DFT results

Calculations on Sc3PtO (Pm-3m, no. 221) with vdW-DF3-opt2 yield a density of states within about 0.2 eV of the Fermi level of 1.162 states/eV per atom, a shear modulus (Hill average) of 50.52 GPa, a Young's modulus (Hill average) of 135.0 GPa, an elastic constant C11 of 210.3 GPa, an elastic constant C12 of 100.4 GPa and an elastic constant C44 of 47.75 GPa.

With PBEsol, we obtain for LiZrPtIn (F-43m, no. 216) (under biaxial strain of +1% in the (001) plane) a theoretical band gap of 1.1 eV.

Calculations on Sr3Al2SnGe (Imm2) with r2SCAN+SOC yield a density of states within about 0.2 eV of the Fermi level of 0.271 states/eV per atom.

Calculations on Ti2TaS5Se (P3m1, no. 156) with r2SCAN+D3(BJ) yield a density of states within about 0.2 eV of the Fermi level of 0.320 states/eV per atom.

With PBEsol on HSE06 bands+SOC, we obtain for niobium mononitride (I4_1md, no. 109) a hole mobility at 300 K (mean over directions) of 4627 cm²/(V s), a hole mobility at 300 K (in the basal plane) of 5610 cm²/(V s), a hole mobility at 300 K (along c) of 2661 cm²/(V s), a hole mobility at 300 K (in the strained plane, on average) of 5610 cm²/(V s) and a hole mobility at 300 K (normal to the strained plane) of 2661 cm²/(V s).

Calculations on Au4Ni3 (I4/mmm) with PBEsol yield an elastic constant C13 of 181.3 GPa, an elastic constant C33 of 193.6 GPa, an elastic constant C44 of 72.31 GPa, a largest spin moment on one atom of 0.476 μB, a Poisson's ratio (Hill average) of 0.406 and a longitudinal speed of sound in a polycrystal of 3.853 km/s.

With DD-RSH-CAM, we obtain for bixbyite-type aluminium oxide a theoretical smallest direct gap of 9.530 eV. When Al2O3 (α (sapphire), R-3c) is measured, the band gap is 8.8 eV.

With PBEsol+SOC, we obtain for HfRu3N4 (Pm-3m, no. 221) a density of states within about 0.2 eV of the Fermi level of 0.903 states/eV per atom, a largest spin moment on one atom of 0.680 μB and a largest orbital moment on one atom, in size of 0.045 μB.

Calculations on Pb3Ge11 (R3m) (on the lattice of Sn3Ge11) with PBEsol yield a density of states within about 0.4 eV of the Fermi level of 0.145 states/eV per atom.

With PBEsol, we obtain for Hf3CN2 (Immm, no. 71) a density of states within about 0.2 eV of the Fermi level of 0.257 states/eV per atom, a shear modulus (Hill average) of 187.3 GPa, a Young's modulus (Hill average) of 457.0 GPa, a Poisson's ratio (Hill average) of 0.220, a longitudinal speed of sound in a polycrystal of 6.188 km/s and a transverse speed of sound in a polycrystal of 3.709 km/s.

Calculations on Cu2CdGeSSe3 (Cm, no. 8) (pressure: 1 GPa) with PBEsol yield a lowest optical phonon at the zone centre (negative if imaginary) of 45.00 cm⁻¹.

With r2SCAN, we obtain for Mg2HgZn5Te8 (P3m1) (remark: without LO-TO splitting) a highest zone-center phonon frequency of 294 cm-1.

Calculations on AgSbSn2 (P4/mmm) with PET-OMat-S (machine-learned potential) yield a formation energy of 0.1 eV/atom.

Calculations on ordered Sc0.5Al0.5N (Pmmn, no. 59) (under uniaxial strain of -1.5% in the [100] direction) with DD-RSH-CAM yield a theoretical smallest direct gap of 2.237 eV.

Calculations on MgCdO2 (R-3m) (+1% biaxial strain in the (0001) plane) with r2SCAN yield an energy relative to the unstrained cell of 1.841 meV/atom and a mean in-plane stress, positive in tension of 2.809 GPa.

Calculations on η-Ti3N2 (pressure: 5 GPa) with MACE-MPA-0 (machine-learned potential) (remark: without LO-TO splitting) yield a highest zone-center phonon frequency of 553 cm-1.